Computed values

Within HSE06@PBE, a 2D sheet of ordered In0.5Ga0.5S0.5Se0.5 (space group R3m, rhombohedral) (1 layer) is found to have a calculated minimum direct band gap of 2.794 eV.

The (10-10) surface of Mg2SnS3 (space group P-3m1) (16.4 Å film) was studied in HSE06@PBE, where its calculated minimum direct band gap equals 1.465 eV.

AlGaNP(11-20) (space group R3m, rhombohedral) (8.7 Å film) was studied in GGA-PBE, where its calculated minimum direct band gap equals 0.410 eV.

Experimentally, Sb2S3 (Pnma) has a smallest direct gap of 1.72 eV (single crystal, optical absorption). Within HSE, antimony sulfide (space group R-3m, rhombohedral) is found to have a calculated minimum direct band gap of 0.555 eV.